1. Ba(IO3)2·H2O (C2/c): SCAN E_f -1.17 eV per atom [experiment: formation enthalpy -1337 kJ/mol for Ba(IO3)2(H2O) (monoclinic, 298 K)]